Computed values

Calculations on the electron-attachment-induced fragmentation of vapor-phase SbI3 into SbI2⁻ and neutral I with CCSD(T)//ωB97X-D3(BJ) (remark: not checked against measurements; a ground state's spin is unsure) yield a thermochemical threshold energy at 0 K of -0.14 eV. With ωB97M-V//ωB97X-D3(BJ), we obtain for the gas-phase dissociative ionization e⁻ + NHiPr → MeCH=NH⁺ + CH3 + 2 e⁻ (parent molecule: isopropylaminyl radical) (remark: not checked against measurements) a thermochemical threshold energy at 0 K of 10.09 eV. Calculations on the gas-phase dissociative ionization e⁻ + MoCl2Br3 → MoClBr3 + Cl⁺ + 2 e⁻ with PBE0-D3(BJ)//ωB97X-D3(BJ) (remark: not checked against measurements) yield a thermochemical threshold energy at 0 K of 14.81 eV. Calculations on the gas-phase ion-pair formation e⁻ + ZnH(SiMe3) → ZnH⁻ + SiMe3⁺ + e⁻ with r²SCAN-D4//ωB97X-D3(BJ) (remark: not checked against measurements) yield a thermochemical threshold energy at 0 K of 8.24 eV.